DFT results

| Compound | Space group | Case | Method | E_surf [J/m²] |
|---|---|---|---|---|
| Pd4GaGe3 | Cm | (20-1) face | r²SCAN | 0.99 |